DFT results

Q: What does HSE06 give for MgV<sub>2</sub>H<sub>6</sub> in I4/mmm?
A: The magnetization M is 0.0 Bohr magnetons per atom.

Task: estimate the r2SCAN result for Ta<sub>3</sub>C<sub>2</sub>N in R-3m.
Answer: magnetization M 0.0 Bohr magnetons per atom

Task: estimate the HSE06 result for Ra2BaUO6 in P1.
Answer: calculated electronic band gap 4.1 eV

Task: estimate the r2SCAN result for GaTaO<sub>4</sub> in Cmmm.
Answer: magnetization M 0.0 Bohr magnetons per atom

Task: estimate the r²SCAN+rVV10 result for Bi<sub>3</sub>Te<sub>3</sub>Cl<sub>2</sub>F in P31m.
Answer: magnetization M 0.0 Bohr magnetons per atom

Q: What does r2SCAN give for Ti<sub>5</sub>GeAs<sub>2</sub> in Cmcm?
A: The ρ<sub>calc</sub> is 6.04 g/cm3, the energy of cohesion is 5.03 eV/atom and the density of states at the Fermi level is 0.636 per eV per atom.

Q: What does HSE06 give for beta-NaFeO2-type LiInSe<sub>2</sub>?
A: The atomic volume is 27 Å^3/atom.

Q: What does r²SCAN+rVV10 give for KUS2 in R-3m?
A: The ΔH<sub>f</sub> is -1.8 eV/atom.

Task: estimate the r2SCAN result for CdSc<sub>2</sub>S<sub>4</sub> thiospinel (temperature: 300, carriers: electrons, doping: 19).
Answer: μ<sub>e</sub> (AMSET, 300 K, second-best axis) 114 cm²/(V s), polar optical phonon (POP) fraction of intrinsic electron scattering at 300 K 100 %, polar optical phonon scattering rate of electrons in the pure crystal at 300 K 46.9 per ps, AMSET carrier mobility at an n-type doping level of 10¹⁹ cm⁻³ and T = 300 K 131 cm²/(V s), n-type electrical conductivity from AMSET at a carrier density of 10¹⁹ cm⁻³ and T = 300 K 209 S/cm and peak n-type ZT at 300 K with an assumed lattice thermal conductivity 0.13

Task: estimate the r2SCAN result for YMgCo<sub>2</sub>Ni<sub>2</sub> in Imm2.
Answer: ρ<sub>calc</sub> 6.74 g/cm3, energy above the convex hull of competing phases 28 meV atom⁻¹, energy of cohesion 4.29 eV/atom and density of states at the Fermi level 0.43 per eV per atom

Q: What does HSE06 give for AgTaMo2S6 in Cm?
A: The calculated smallest direct gap is 1.47 eV, the ρ<sub>calc</sub> is 5.62 g/cm3 and the energy above the convex hull of competing phases is -12 meV atom⁻¹.

Q: What does r²SCAN+U, with Eu²⁺ and U = 5 eV give for Li2EuNb2O7 in I4/mmm?
A: The energy position of the first unoccupied 4f state from r²SCAN+U is 12.6 eV and the energy position of the topmost occupied 4f state from r²SCAN+U is 1.8 eV.